DFT results

At the r2SCAN+rVV10 level, initially bare (110)-oriented InP after a surface uptake of 2.0 × 10¹⁴ HF/cm² (surface area of 1.47 nm² per cell) (remark: a rebuilt layer, which a real surface needn't reach; from a provisional projection) shows an initial-state average ICOHP of the back bonds to In left unbroken, for surface P that gains 1 added H neighbors of -5.07 eV and an average P-In back-bond ICOHP after surface modification (unbroken bonds, surface P with 1 added H) of -4.80 eV.
At the PBEsol on rescaled r2SCAN geometries level, B trapped at a vacancy of Al in rhodium aluminide (Pm$\bar{3}$m) (remark: not checked against measurements) shows a log10 of the vacancy-to-host-atom ratio at which half of the boron is trapped at 100 °C of -42.3, a log10 of the vacancy-to-host-atom ratio at which half of the boron is trapped at 400 °C of -24.0 and a log10 of the vacancy-to-host-atom ratio at which half of the boron is trapped at 800 °C of -15.6.